diffusion of the Si self-interstitial in bulk B20 CoSi | r2SCAN+rVV10 (remark: the same calculation in r2SCAN missed its lab check; the defect's lowest form includes an antisite, and might come apart) | migration barrier Em 0.81 eV
the Al adatom on Al-terminated CsCl-type OsAl(111), ideal cut, lowest-energy termination | r2SCAN (remark: this method missed its lab check on pure metals' adatoms; this ideal face wouldn't be stable in equilibrium; uses lower magnetic states in which it wasn't relaxed) | Em 0.98 eV